Crystal & Case & Theory & Remark & log₁₀ of the equilibrium fractional surface coverage of the undissociated molecule at 250 °C, reactions excluded \\
\hline
amorphous SiO$_2$ with 4.1×10¹⁴ OH/cm² & RuO4 adsorbed on a full inhibitor layer of 1,2,4-triazole (bound by triazole + OH* → C2H2N3* + H2O; 3.4 per nm²), less one molecule per cell,, in-plane cell area 1.45 nm², pressure of the gas 10 Pa & transition-state theory on optB88-vdW//r²SCAN+rVV10 & not checked against measurements; one patch of a glass that a learned potential made; the slab has a lower form; with estimated vibrations & -6.7 \\